First-principles data

According to ωB97M-V/C-PCM//B3LYP-D4, the breaking of the Si-N bond in a cluster model of SiCN, Si(NH2)3-N(CH3)2, on reaction with OH⁻ in the aqueous phase (3 further explicit waters, etchant at 1 mol/L, associative path) (remark: this method missed its lab check; in ωB97M-V/SMD it lies below a neighboring minimum, so is no barrier from that side) has a relative Gibbs energy of TS2 (hydrogen transfer, 25 °C, separated reactants as zero) of 53.7 kJ mol⁻¹.
According to ωB97M-V/SMD//B3LYP-D4, aqueous-phase scission of the germanium–oxygen bond in Ge(OH)2F-OGe(OH)3 (a molecular model for GeO2) by HF (3 further explicit waters, etchant at 1 mol/L, associative path) (remark: this method missed its lab check; in ωB97M-V/SMD it lies below a neighboring minimum, so is no barrier from that side) has a relative Gibbs energy of TS2 (hydrogen transfer, 25 °C, separated reactants as zero) of -2.2 kJ mol⁻¹, a Gibbs free energy of the fourth transition state (H transfer) relative to the separated reactants at 25 °C of 6.9 kJ mol⁻¹ and a Gibbs free energy of TS5 (H transfer) relative to the separated reactants at 25 °C of 13.5 kJ mol⁻¹.
According to ωB97M-V/SMD//B3LYP-D4, the cleavage of the B–O bond in the borosilicate glass model cluster BF2-OSi(OH)3 by aqueous H3PO4 (3 further explicit waters, etchant at 1 mol/L, associative path) (remark: this method missed its lab check; in ωB97M-V/SMD it lies below a neighboring minimum, so is no barrier from that side) has a free energy of the second transition state (2 hydrogen transfers) with respect to the isolated reactants at 25 °C of -15.6 kJ mol⁻¹.
According to ωB97M-V/SMD//B3LYP-D4, the aqueous cleavage of the Si-O bond of Si(OH)3-OAl(OH)3⁻ (a cluster model of a silicate of Al) by water (helped by H3PO4) (3 further explicit waters, etchant at 1 mol/L, associative path) (remark: this method missed its lab check; in ωB97M-V/SMD it lies below a neighboring minimum, so is no barrier from that side; includes the metal's uptake of water; the metal may hold too few waters; forms with a further bridge, which can be much lower, were left out) has a relative Gibbs energy of TS2 (hydrogen transfer, 25 °C, separated reactants as zero) of 53.3 kJ mol⁻¹.